DFT results

When trigonal NaCeCdCl6 (P-31c) is calculated with r2SCAN+U, the nearest neighbours (Cd–Cl) is 2.65 Å, the nearest neighbours (Ce–Cl) is 2.78 Å and the nearest neighbours (Na–Cl) is 2.86 Å.